1. strontium vanadium molybdenum oxide (SrV2MoO8) (space group C2/m): GGA-PBEsol (remark: doubtful: it relaxed to a cell whose proportions differ from the given one's by over 8%) bulk modulus 73 GPa
2. Ca-Ni-Cu compound Ca2Ni2Cu (space group Immm): HSE density of states within about 0.2 eV of the Fermi level 0.305 states/eV per atom
3. lanthanum tin bromide (La2SnBr2) (space group P-3m1): r²SCAN+D3(BJ) formation energy -1.8 eV per atom
4. manganese sulfide (MnS) (space group P63/mmc): HSE (remark: not the ground state) magnetic moment 2.1 μB per atom
5. RhPt4Ag3 (space group P3m1): PBEsol+DMFT largest lasting moment of a d shell in the paramagnet 0.314 μB, largest instantaneous moment of a d shell 1.302 μB, mass enhancement of the quasiparticles 1.121
6. lithium niobium vanadium selenide (Li2NbVSe4) (space group P-6m2): r²SCAN-L (remark: doubtful: the gap is so narrow that the bands may be inverted) hole mass (harmonic mean over directions) 0.981 m_e
7. calcium aluminum niobium oxide (Ca2AlNbO6) (space group Fm-3m): r²SCAN electron effective mass 0.86 electron masses
8. ZrTaNb6 (space group Amm2): HSE volume 18 Å³ per atom
9. InVO4-V, (100) in-plane biaxial strain of -1%: r²SCAN hole mass (harmonic mean over directions) 1.240 m_e, energy relative to the unstrained cell 2.006 meV/atom, mean in-plane stress, positive in tension -2.651 GPa
10. Sr4ZnCdGe4O2S12 (space group P-4): TM calculated smallest direct gap 2.721 eV
11. La2CCl2 (space group P-3m1): PBEsol+U+SOC hole mass (harmonic mean over directions) 1.795 m_e
12. C8H7BrO2 (space group P-1): MS-B86bl calculated smallest direct gap 2.618 eV
13. RuCo6Ag3 (space group P3m1): GGA-PBEsol lattice constant a 2.630 Å, lattice constant c 21.18 Å, density 10.19 g/cm³, mean distance to the nearest neighbour 2.481 Å, shortest distance from Co to its first shell of neighbours 2.367 Å, longest distance from Co to its first shell of neighbours 2.741 Å
14. gold aluminum titanium oxide (AuAlTi2O6) (space group P4/mmm), at 12 GPa: HSEsol volume 10 Å³ per atom
15. Nb4Mn4Ni4Tl3Ga (space group P-43m): MACE-MPA-0 (machine-learned potential) (remark: not the ground state) lowest optical phonon at the zone centre (negative if imaginary) -28.47 cm⁻¹
16. Mg8SeTe7 (space group Pmm2), [010] axis strained uniaxially by +1.5%: SCAN hole mass (harmonic mean over directions) 0.491 m_e, energy relative to the unstrained cell 0.849 meV/atom, uniaxial stress, positive in tension 0.571 GPa
17. rubidium zirconium titanium arsenide (Rb4ZrTiAs4) (space group I222): GGA-PBEsol hole mass (harmonic mean over directions) 0.312 m_e, shear modulus (Hill average) 7.82 GPa, Young's modulus (Hill average) 20.94 GPa, Poisson's ratio (Hill average) 0.338, longitudinal speed of sound in a polycrystal 2.919 km/s
18. Co-Pt-Ni compound Co6PtNi (space group Pmm2): MACE-MPA-0 (machine-learned potential) lowest optical phonon at the zone centre (negative if imaginary) 88.66 cm⁻¹
19. Ti-Ni-Ag compound Ti4NiAg (space group P4/mmm), (110) in-plane biaxial strain of +2%: r²SCAN volume 16 Å³ per atom
20. tetragonal GeS2 (space group I-42d): SOGGA elastic constant C33 41.38 GPa, elastic constant C44 26.93 GPa, Poisson's ratio (Hill average) 0.229, longitudinal speed of sound in a polycrystal 3.531 km/s, transverse speed of sound in a polycrystal 2.093 km/s, elastic Debye temperature 243.0 K; vs experimental value: GeS2 (amorphous): Debye temperature = 170 K (low-temperature limit)
21. In2Al4As5Sb (space group P3m1), at 2 GPa: HSE calculated band gap 1.3 eV
22. Al4PNSb2 (space group I-42m): MACE-MPA-0 (machine-learned potential) bulk modulus 84 GPa
23. Lu-Rh-Ni compound LuRh2Ni (space group P4/mmm), in the LuPt2Ni lattice: DFT-LDA magnetic moment 0.0 μB per atom
24. Mg8Pt4Pd2ZnCu (space group P2/m): GGA-PBEsol density of states within about 0.4 eV of the Fermi level 0.344 states/eV per atom